Computed values

[r²SCAN disordered spins] tetragonal Mn6AlSi [P4/mmm], transition: Curie: T_C^MFA (disordered spins) = 1188 K
[r²SCAN disordered spins] orthorhombic MnFe4Si3 [Amm2], transition: Curie: T_C^MFA (disordered spins) = 850 K